DFT results

harmonic transition-state theory on r²SCAN+rVV10//rev-vdW-DF2 run on the reaction CH2CH(O)CCH* → CHCCH(CH)O* + H* on Ir(100) (remark: the same calculation in rev-vdW-DF2 missed its lab check on barriers) finished: log10 of the forward rate constant in s⁻¹ (200 °C) = 9.8, log10 of the forward rate constant in s⁻¹ (300 °C) = 10.4, log10 of the forward rate constant in s⁻¹ (400 °C) = 10.9, log10 of the backward rate constant in s⁻¹ (300 °C, per site at unit coverages) = 6.8
harmonic transition-state theory on RPBE//rev-vdW-DF2 run on NH₃(ads) → NH₂(ads) + H(ads) on the Rh(100) surface finished: log10 of the forward rate constant in s⁻¹ (200 °C) = 1.2, log10 of the forward rate constant in s⁻¹ (300 °C) = 3.0, log10 of the forward rate constant in s⁻¹ (400 °C) = 4.3, log10 of the backward rate constant in s⁻¹ (300 °C, per site at unit coverages) = 3.1, log10 of the reaction probability per collision from the gas (300 °C) = -7.0